Crystal; Symmetry; Method; Result
(10-12)-oriented hexagonal Ni2HfSb surface; P63/mmc, hexagonal; r2SCAN; "adsorption energy of H by r2SCAN -0.60 eV; adsorption energy of S by r2SCAN -2.25 eV; adsorption energy of H less that of S by r2SCAN 1.65 eV"
(102)-oriented orthorhombic Mn2FeCoP2 surface; Pmc21, orthorhombic; r2SCAN; "adsorption energy of H by r2SCAN -0.78 eV; adsorption energy of O by r2SCAN -0.46 eV; adsorption energy of H less that of O by r2SCAN -0.32 eV"